Calculated properties

Task: estimate the r2SCAN+rVV10 result for the (0001) facet of CsEuS2 in R-3m, no. 166 (outermost layer a half-occupied layer of Cs, subsurface S).
Answer: work function 1.82 eV